First-principles data

Compound; Case; Functional; Remark; Result
gaseous AlMe3(py); name: trimethyl(pyridine)aluminium; G0W0@ωB97X-D3(BJ)//ωB97X-D3(BJ); not checked against measurements; "binding energy of the occupied level numbered 14 from the HOMO, degenerate sets counted once 20.7 eV; binding energy of the occupied level numbered 15 from the HOMO, degenerate sets counted once 21.1 eV; binding energy of the occupied level numbered 16 from the HOMO, degenerate sets counted once 21.6 eV; binding energy of the occupied level numbered 17 from the HOMO, degenerate sets counted once 25.2 eV; binding energy of the occupied level numbered 18 from the HOMO, degenerate sets counted once 26.2 eV; binding energy of the occupied level numbered 19 from the HOMO, degenerate sets counted once 30.3 eV"
gaseous InMe2(tBu); name: (tert-butyl)dimethylindium; G0W0@ωB97X-D3(BJ)//ωB97X-D3(BJ); not checked against measurements; "binding energy of the occupied level numbered 14 from the HOMO, degenerate sets counted once 23.9 eV; binding energy of the occupied level numbered 15 from the HOMO, degenerate sets counted once 25.0 eV"
gaseous Sb(NEtMe)2(OH); name: bis(ethylmethylamido)(hydroxo)antimony; G0W0@ωB97X-D3(BJ)//ωB97X-D3(BJ); not checked against measurements; "binding energy of the occupied level numbered 14 from the HOMO, degenerate sets counted once 16.2 eV; binding energy of the occupied level numbered 15 from the HOMO, degenerate sets counted once 17.9 eV; binding energy of the occupied level numbered 16 from the HOMO, degenerate sets counted once 19.3 eV; binding energy of the occupied level numbered 17 from the HOMO, degenerate sets counted once 19.7 eV; binding energy of the occupied level numbered 18 from the HOMO, degenerate sets counted once 21.7 eV; binding energy of the occupied level numbered 19 from the HOMO, degenerate sets counted once 23.9 eV"
gaseous Al(allyl)3; name: tris(allyl)aluminium; G0W0@ωB97X-D3(BJ)//ωB97X-D3(BJ); not checked against measurements; "binding energy of the occupied level numbered 14 from the HOMO, degenerate sets counted once 18.7 eV; binding energy of the occupied level numbered 15 from the HOMO, degenerate sets counted once 21.6 eV; binding energy of the occupied level numbered 16 from the HOMO, degenerate sets counted once 24.5 eV; binding energy of the occupied level numbered 17 from the HOMO, degenerate sets counted once 25.6 eV"
gaseous AlH2Ph; name: dihydrido(phenyl)aluminium; G0W0@ωB97X-D3(BJ)//ωB97X-D3(BJ); not checked against measurements; binding energy of the occupied level numbered 14 from the HOMO, degenerate sets counted once 26.3 eV
gaseous SiCl2(NHMe2); name: dichloro(dimethylamine)silicon; G0W0@ωB97X-D3(BJ)//ωB97X-D3(BJ); not checked against measurements; "binding energy of the occupied level numbered 14 from the HOMO, degenerate sets counted once 22.6 eV; binding energy of the occupied level numbered 15 from the HOMO, degenerate sets counted once 24.0 eV; binding energy of the occupied level numbered 16 from the HOMO, degenerate sets counted once 24.2 eV; binding energy of the occupied level numbered 17 from the HOMO, degenerate sets counted once 24.6 eV; binding energy of the occupied level numbered 18 from the HOMO, degenerate sets counted once 30.3 eV"
gaseous GaMe2(nBu); name: butyldimethylgallium; G0W0@ωB97X-D3(BJ)//ωB97X-D3(BJ); not checked against measurements; "binding energy of the occupied level numbered 14 from the HOMO, degenerate sets counted once 21.8 eV; binding energy of the occupied level numbered 15 from the HOMO, degenerate sets counted once 23.0 eV; binding energy of the occupied level numbered 16 from the HOMO, degenerate sets counted once 25.1 eV; binding energy of the occupied level numbered 17 from the HOMO, degenerate sets counted once 25.3 eV"
gaseous BCl3(OMe2); name: trichloro(dimethyl ether)boron; G0W0@ωB97X-D3(BJ)//ωB97X-D3(BJ); not checked against measurements; "binding energy of the occupied level numbered 14 from the HOMO, degenerate sets counted once 23.4 eV; binding energy of the occupied level numbered 15 from the HOMO, degenerate sets counted once 24.5 eV; binding energy of the occupied level numbered 16 from the HOMO, degenerate sets counted once 24.7 eV; binding energy of the occupied level numbered 17 from the HOMO, degenerate sets counted once 24.9 eV; binding energy of the occupied level numbered 18 from the HOMO, degenerate sets counted once 25.7 eV; binding energy of the occupied level numbered 19 from the HOMO, degenerate sets counted once 34.5 eV"
gaseous Mg(NEtMe)(OH); name: (ethylmethylamido)(hydroxo)magnesium; G0W0@ωB97X-D3(BJ)//ωB97X-D3(BJ); not checked against measurements; "binding energy of the occupied level numbered 14 from the HOMO, degenerate sets counted once 24.1 eV; binding energy of the occupied level numbered 15 from the HOMO, degenerate sets counted once 26.8 eV; binding energy of the occupied level numbered 16 from the HOMO, degenerate sets counted once 29.1 eV"
gaseous SnPhCl3; name: trichloro(phenyl)tin; G0W0@ωB97X-D3(BJ)//ωB97X-D3(BJ); not checked against measurements; "binding energy of the occupied level numbered 14 from the HOMO, degenerate sets counted once 18.0 eV; binding energy of the occupied level numbered 15 from the HOMO, degenerate sets counted once 20.2 eV; binding energy of the occupied level numbered 16 from the HOMO, degenerate sets counted once 24.1 eV; binding energy of the occupied level numbered 17 from the HOMO, degenerate sets counted once 24.7 eV; binding energy of the occupied level numbered 18 from the HOMO, degenerate sets counted once 25.5 eV; binding energy of the occupied level numbered 19 from the HOMO, degenerate sets counted once 27.0 eV"